crystal  system  method  remark  result
Hf$_2$Si$_2$O$_5$N$_2$ (amorphous)  reaction Si-O + H2 → Si-H + H-O of one molecule with one Si-O bond, at the TS for a typical Si–O bond with length 1.63 Å and Si–O–Si angle 132°, attacked Si having 1 O and 3 N neighbors, leaving O having 2 Si  r2SCAN+rVV10  a learned potential made the glass; the highest of 2 saddles; the attacked bond doesn't fully break; a higher saddle may lie on the way; the search may have missed a lower form  Bader atomic charge Q of the attacked silicon centre 3.06 e; Bader effective charge of the departing O atom -1.52 e; Bader charge on the attacking H atom of the molecule -0.70 e; Bader charge on the transferred H atom 0.65 e
MgSiO$_3$ (amorphous)  reaction Si-O + HCl → Si-Cl + H-O of one molecule with one Si-O bond, at one 1.62 Å bond picked for a low product, with the attacked Si bonded to 4 O, and the leaving O to 1 Si and 2 Mg at angles of 93° and 145° to the bond, in the product  r2SCAN+rVV10  a learned potential made the glass; other bonds change too; the molecule splits at another bond first  Bader atomic charge Q of the attacked silicon centre 3.17 e; Bader effective charge of the departing O atom -1.47 e; Bader charge on the Cl atom of the molecule -0.79 e; Bader charge on the transferred H atom 0.64 e
phosphosilicate glass (P/Si molar ratio 0.125, simulated as Si$_{32}$P$_4$O$_{74}$)  reaction Si-O + CH3OH → Si-OCH3 + H-O of one molecule with one Si-O bond, at the TS for cleavage of one typical Si–O bond (length 1.61 Å, Si–O–Si angle 132°, Si center bound to 4 O, departing O to 2 Si)  r2SCAN+rVV10  the glass is a bond-switching model  Bader atomic charge Q of the attacked silicon centre 3.26 e; Bader effective charge of the departing O atom -1.52 e; Bader charge on the O atom of the molecule -1.34 e; Bader charge on the transferred H atom 0.64 e
Al$_2$SiO$_5$ (amorphous)  reaction Si-O + H2 → Si-H + H-O of one molecule with one Si-O bond, at one 1.61 Å bond picked for a low product, with the attacked Si bonded to 4 O, and the leaving O to 1 Si and 1 Al at an angle of 113° to the bond, at the transition state  r2SCAN+rVV10  a learned potential made the glass; other bonds change too; the highest of 2 saddles  Bader atomic charge Q of the attacked silicon centre 3.18 e; Bader effective charge of the departing O atom -1.52 e; Bader charge on the attacking H atom of the molecule -0.54 e; Bader charge on the transferred H atom 0.49 e